Computed values

[WC] 4H-Ag: B0 = 115 GPa [measured: Ag (fcc, Fm-3m): bulk modulus 101 GPa (298 K)]
[CHGNet 0.3.0 (machine-learned potential)] Mo (Im-3m): B0 = 292 GPa [measured: bulk modulus 262 GPa (bcc, single crystal, 300 K, adiabatic)]
[PBE] TiRuO4 (P-421m): B0 = 233 GPa
[PET-OMat-S (machine-learned potential)] HfMoN2 (P-3m1): B0 = 274 GPa
[PET-MAD-S 1.6 (machine-learned potential)] Ta5VN6 (P-6): B0 = 271 GPa
[Stillinger-Weber (force field)] Zn4SSe2Te (Ama2): B0 = 75 GPa
[GFN1-xTB (tight binding)] NbW3S8 (P-6m2): B0 = 60 GPa
[PBEsol] MgCdAl4O8 (F-43m): B0 = 190 GPa
[rigid-ion Morse (force field)] ZrSnO4 (Cmmm): B0 = 236 GPa
[PBEsol] SnSrTi2O6 (Fm-3m): B0 = 188 GPa
[PBEsol] V (Im-3m): B0 = 198 GPa [measured: bulk modulus 161.9 GPa (bcc)]
[PET-MAD-S 1.6+D3(BJ) (machine-learned potential)] In4TeSe2S (R3m): B0 = 29 GPa
[PBE] WMo3 (P4/mmm): B0 = 276 GPa
[PBE] ScCu2InO4 (P-3m1): B0 = 128 GPa
[SevenNet-0 (machine-learned potential)] PtHgO2 (P21/c) (remark: doubtful: it relaxed to a cell whose proportions differ from the given one's by over 8%): B0 = 72 GPa
[SevenNet-l3i5 (machine-learned potential)] BaCaSn2O6 (P4/mmm): B0 = 143 GPa
[optB88-vdW] Mg3SSe2 (I-4m2): B0 = 50 GPa
[PBE+D3(BJ)] In2SeS (R3m): B0 = 29 GPa
[PBEsol+U] ScNiP (F-43m): B0 = 145 GPa
[PET-OMat-S (machine-learned potential)] Te2MoO9 (P-3m1): B0 = 173 GPa
[PET-OMat-S (machine-learned potential)] AgCuSn2 (P-6m2): B0 = 60 GPa
[PBEsol] CrNbN2 (Imma): B0 = 298 GPa
[LDA] BaSrH4 (P4/mmm): B0 = 37 GPa
[PET-OMat-S (machine-learned potential)] TiNb3C2N2 (R3m): B0 = 275 GPa
[PBE] LiMgC12 (P6/mmm): B0 = 159 GPa
[PET-OMat-S (machine-learned potential)] FeCuSbAs (P3m1): B0 = 91 GPa
[PET-OMat-S (machine-learned potential)] Cd6SSe2Te3 (C2/m): B0 = 52 GPa
[CHGNet 0.3.0 (machine-learned potential)] MgO (Fm-3m): B0 = 127 GPa [measured: bulk modulus 162 GPa (halite)]
[LDA] LaPb3 (Pm-3m): B0 = 60 GPa
[PBE] Ga2PAs (P-4m2), on the lattice of In2PAs: B0 = 18 GPa
[PET-OMAD-S (machine-learned potential)] In3PAs2 (P3m1): B0 = 56 GPa
[MACE-MPA-0 (machine-learned potential)] WMoPtSi3 (Amm2): B0 = 234 GPa